formula, system, functional, remark, total magnetization of the cell [μB], maximum site-projected spin moment [μB]
layered lithium trititanate, "Ti-site Nb (Nb_Ti) (site 3 of 3), 1 out of 12", hybrid DFT (HSE06), doubtful, 0.000, 0.176